First-principles data

Ba₂BiInTe₅ (Cmc2₁, #36) by r²SCAN+rVV10 shifted to the HSE06 gap => theoretical onset–gap separation (E_onset − E_gap) 0.21 eV, photon energy hν at the 10 per micron onset of direct absorption 2.39 eV, absorption coefficient at 589 nm from direct transitions 6.5 per μm, maximum theoretical PV efficiency for a 0.5-micrometer-thick absorber (direct absorption only) 25.8 %
C₁₂H₂₂Cl₂CoN₂O₁₂ (P-1, #2) by r²SCAN+U+rVV10 => electron effective mass at 10° from the b axis 10 m_0, me* at 32° from [1−10] 15 m_0
Cs2PbZnO4 (I-4) by DFT-HSE06 => theoretical E_gap 2.39 eV
MgHf₂Rh₄Zn (R-3m, #166) by DFT-r2SCAN => mean atomic volume 15.5 Å3/atom